Simulation summary

We ran r2SCAN on AuCsSiP$_{2}$ in Cmme, orthorhombic and found that its density is 5.14 g/cm³, its energy above competing phases is -48 meV/atom and its cohesive energy is 3.63 eV/atom.
We ran r2SCAN on V3Cr3C in Fd-3m and found that its density is 6.65 g/cm³, its energy above competing phases is 154 meV/atom, its cohesive energy is 4.68 eV/atom and its states at Fermi level is 0.24 per eV per atom.
We ran r2SCAN+DMFT at 600 K with no U on the anions, paramagnetic, at long wavelengths on trirutile VTa$_{2}$O$_{6}$ (double counting: following, bands: r2scan, kelvin: 600, wavelength: 633) and found that its long-wave refractive index by DMFT is 2.30.
We ran r2SCAN on Y$_{5}$SrP$_{2}$S$_{4}$ in P6$_{3}$/mmc, hexagonal and found that its net moment is 0.0 μB per atom.
When GeSiTe$_{3}$ in R3m, rhombohedral is calculated with r2SCAN+rVV10, the net moment is 0.0 μB per atom.
When BaGe$_{2}$PN$_{5}$ in P2$_{1}$2$_{1}$2$_{1}$, orthorhombic is calculated with HSE06, the calculated least direct gap is 3.83 eV.
We ran r2SCAN on ZrO$_{3}$ in P2$_{1}$/m, monoclinic and found that its net moment is 0.0 μB per atom.
We ran r2SCAN on Mg$_{3}$TeO$_{6}$ (magnesium orthotellurate) in R-3, rhombohedral (NM calculation) and found that its volume is 11 Å³ per atom.
We ran HSE06 on Mo$_{3}$Ta$_{2}$Lu$_{2}$Ca$_{3}$O$_{20}$ in C2/c, monoclinic and found that its volume is 13 Å³ per atom.
We ran r2SCAN+U on Ba4Mn3O10 in Cmce and found that its shear modulus is 57 GPa and its Young's modulus is 145 GPa.
We ran r2SCAN on Rb3O in P63/mcm (spin-orbit: if heavy) and found that its phonon-limited resistivity at 300 K along the best direction is 21.85 μΩ cm, its ratio of the highest to the lowest resistivity by direction is 2.43, its phonon-limited resistivity at 77 K by Ziman's formula in r2SCAN, with any correction for spin-orbit coupling is 6.67 μΩ cm, its rise of the phonon-limited resistivity with temperature at 300 K in r2SCAN, with any correction for spin-orbit coupling is 0.358 % per K, its Drude lifetime of the electrons at 300 K in r2SCAN, with any correction for spin-orbit coupling is 35.8 fs and its plasma energy in r2SCAN, with any correction for spin-orbit coupling is 1.95 eV.
We ran r2SCAN+DMFT at 600 K, paramagnetic on Ti$_{4}$O$_{5}$ in I4/m, tetragonal (double counting: following, kelvin: 600) and found that its paramagnet's gap by DMFT is 0.0 eV.
We ran r2SCAN on a (331)-oriented ordered NiHg$_{0.5}$Cd$_{0.5}$ surface in Fdd2, orthorhombic and found that its surface energy is 1.1 J/m².
We ran r2SCAN on Y$_{3}$AsN$_{4}$ in R3m, rhombohedral and found that its net moment is 0.0 μB per atom.
We ran r2SCAN on a (10-12)-oriented NbAlO$_{3}$ surface in P-6m2, hexagonal (remark: may be polar) and found that its surface energy is 2.2 J/m².
When Cu2Zn3(AsO4)3 in P-1 is calculated with r2SCAN+U, the volume is 13 Å³ per atom.
We ran r2SCAN+U on CuNa$_{4}$O$_{3}$ in Immm, orthorhombic and found that its net moment is 0.0 μB per atom.
When Pd$_{3}$Ag$_{2}$O$_{9}$ in Cmmm, orthorhombic (gap: HSE06, wavelength: 365, period: 100, width: 30, height: 150) is calculated with Meep, on r2SCAN, the wire-grid extinction ratio at 365 nm is 25.4 dB and the wire-grid transmittance at 365 nm is 65 %.
When InPt$_{3}$Ca$_{2}$ in R-3m, rhombohedral is calculated with PBEsol, the density is 11.06 g/cm³, the energy above competing phases is 21 meV/atom and the states at Fermi level is 0.43 per eV per atom.
We ran r2SCAN on Sc3TaB6 in Amm2 and found that its density is 5.83 g/cm³, its energy above competing phases is 67 meV/atom, its cohesive energy is 6.51 eV/atom and its states at Fermi level is 0.29 per eV per atom.
When IrAsS in Pca2$_{1}$, orthorhombic is calculated with r2SCAN+rVV10, the net moment is 0.0 μB per atom.
When AlGaOs in Fdd2, orthorhombic is calculated with r2SCAN, the energy of formation is -0.4 eV per atom.
We ran r2SCAN on BaPdF5 in C2/c and found that its energy of formation is -2.7 eV per atom.
When AlCsTe$_{2}$ in C2/c, monoclinic is calculated with r2SCAN+rVV10, the density is 4.41 g/cm³, the energy above competing phases is -106 meV/atom and the cohesive energy is 3.39 eV/atom.